According to harmonic transition-state theory on r2SCAN+rVV10//rev-vdW-DF2, the Al(C₂H₅)₃* + TaF₅* → Al(C₂H₅)₃F* + TaF₄* step on the (110) surface of Al₃Ta with Al termination (remark: the same calculation in rev-vdW-DF2 missed its lab check on barriers; only an estimate, as no saddle converged; further bonds break past the saddle) has a log10 of the forward rate constant in s⁻¹ (200 °C, per site at unit coverages) of 11.3, a log10 of the forward rate constant in s⁻¹ (300 °C, per site at unit coverages) of 11.6, a log10 of the forward rate constant in s⁻¹ (400 °C, per site at unit coverages) of 11.8 and a log10 of the backward rate constant in s⁻¹ (300 °C, per site at unit coverages) of 9.4.
According to harmonic transition-state theory on rev-vdW-DF2, the reaction CH3CHCH* → CH2CHCH* + H* on Si-terminated tetragonal MoSi2(112) (remark: this method missed its lab check on barriers) has a log10 of the forward rate constant in s⁻¹ (200 °C) of 6.0, a log10 of the forward rate constant in s⁻¹ (300 °C) of 7.0, a log10 of the forward rate constant in s⁻¹ (400 °C) of 7.7 and a log10 of the backward rate constant in s⁻¹ (300 °C, per site at unit coverages) of 4.9.
According to harmonic transition-state theory on rev-vdW-DF2, the β-Mo₂N(001) surface reaction MoH₂(ad) + H(ad) → MoH(ad) + H₂(ad) (Mo/N termination) (remark: this method missed its lab check on barriers) has a log10 of the forward rate constant in s⁻¹ (200 °C, per site at unit coverages) of 3.1, a log10 of the forward rate constant in s⁻¹ (300 °C, per site at unit coverages) of 5.0, a log10 of the forward rate constant in s⁻¹ (400 °C, per site at unit coverages) of 6.2 and a log10 of the backward rate constant in s⁻¹ (300 °C, per site at unit coverages) of 12.8.
At the harmonic transition-state theory on optB88-vdW//rev-vdW-DF2 level, MoOCl₂_ads → MoOCl_ads + Cl_ads on silicon-terminated Mo₅Si₃(110) (remark: the same calculation in rev-vdW-DF2 missed its lab check on barriers; the barrier may be too low, as DFT didn't follow the whole path; the saddle is mainly another motion than the bond's breaking) shows a log10 of the forward rate constant in s⁻¹ (200 °C) of 5.6, a log10 of the forward rate constant in s⁻¹ (300 °C) of 7.0, a log10 of the forward rate constant in s⁻¹ (400 °C) of 8.1 and a log10 of the backward rate constant in s⁻¹ (300 °C, per site at unit coverages) of 5.1.
According to harmonic transition-state theory on rev-vdW-DF2, CH₂C_ads → CHC_ads + H_ads on silicon-terminated CoSi₂(111) (remark: this method missed its lab check on barriers) has a log10 of the forward rate constant in s⁻¹ (200 °C) of 2.0, a log10 of the forward rate constant in s⁻¹ (300 °C) of 3.8, a log10 of the forward rate constant in s⁻¹ (400 °C) of 5.0 and a log10 of the backward rate constant in s⁻¹ (300 °C, per site at unit coverages) of 4.4.
At the harmonic transition-state theory on RPBE//rev-vdW-DF2 level, the reaction Ru(chd)(CO)* → Ru(CO)* + chd* on Ru/Si-terminated CsCl-type RuSi(110) (chd: 1,3-cyclohexadiene) (remark: the path may rise further; only an estimate, as no saddle converged) shows a log10 of the forward rate constant in s⁻¹ (200 °C) of -4.7, a log10 of the forward rate constant in s⁻¹ (300 °C) of -1.6, a log10 of the forward rate constant in s⁻¹ (400 °C) of 0.5 and a log10 of the backward rate constant in s⁻¹ (300 °C, per site at unit coverages) of 8.7.
At the harmonic transition-state theory on RPBE//rev-vdW-DF2 level, RuO₂* → RuO* + O* on Ru(0001) with 3.9 × 10¹⁴ O atoms/cm² present beforehand (1.02 nm² cell) (remark: the layer rearranges into a higher form than its reference, and a lower one may exist) shows a log10 of the forward rate constant in s⁻¹ (200 °C) of 6.2, a log10 of the forward rate constant in s⁻¹ (300 °C) of 7.3, a log10 of the forward rate constant in s⁻¹ (400 °C) of 8.1 and a log10 of the backward rate constant in s⁻¹ (300 °C, per site at unit coverages) of 7.1.
At the harmonic transition-state theory on r2SCAN+rVV10//rev-vdW-DF2 level, the adsorbed-state dissociation Co(CH₃N(CH₂)CH₂CH₂N(CH₃)CH₃)* → Co* + CH₃N(CH₂)CH₂CH₂N(CH₃)CH₃* on CoAl(110) terminated by both Al and Co (remark: the same calculation in rev-vdW-DF2 missed its lab check on barriers; the energy of spin polarization is rev-vdW-DF2's; the program warned about an electronic state; DFT didn't follow the whole path; the saddle is mainly another motion than the bond's breaking; the slab's lower magnetic state isn't used) shows a log10 of the forward rate constant in s⁻¹ (200 °C) of -5.2, a log10 of the forward rate constant in s⁻¹ (300 °C) of -1.9, a log10 of the forward rate constant in s⁻¹ (400 °C) of 0.4 and a log10 of the backward rate constant in s⁻¹ (300 °C, per site at unit coverages) of 3.1.